Calculated properties

Compound, Space group, Case, Theory, Remark, Result
BeTe, F-43m, -, HSE06, doubtful: it includes the strain energy of another functional's geometry, heat of formation -0.49 eV atom⁻¹
tetragonal PtLa₂Se, No. 123, -, HSE06, -, cell volume per atom 28.2 Å^3/atom
rhombohedral Cu₃PtTa₂, No. 166, on the lattice of Ta2PtAl3, r2SCAN, -, density of electronic states g(E) within roughly 0.2 eV on either side of the Fermi level 1.033 states/eV per atom
rhombohedral Pb₇Se₅Te₂, No. 166, -, PET-MAD-S 1.6 (machine-learned potential), without LO-TO splitting, maximum zone-center phonon frequency (no LO-TO splitting) 145 cm^-1
cubic RhAgCaH₆, No. 216, -, LMBJ, -, electron effective mass m* 0.68 m_0
Mo2GaC, R3m, -, HSE06, -, cell volume per atom 13.0 Å^3/atom
tetragonal GaBP₂, No. 115, +0.8% uniaxial strain along [100], LDA, -, cell volume per atom 15.4 Å^3/atom
SrNbNO2, I4cm, -, r2SCAN+rVV10, -, cell volume per atom 13.2 Å^3/atom